Computed values

Calculations on an F atom (bonded to W, and to Hf of the surface; F-W 1.96 Å, F-surface Hf 2.36 Å) of intact adsorbed WF6 on clean (001)-oriented monoclinic HfO2 surface (coverage 0.95 per nm²) with HSE06 ΔSCF on r2SCAN+rVV10 geometries (remark: not checked against measurements; the surface is metastable, as it has a lower form; at best metastable, as a reacted form is lower; a bond of the surface opens) yield a F 1s binding energy minus that of F bonded to W in gaseous WF6 of -1.72 eV.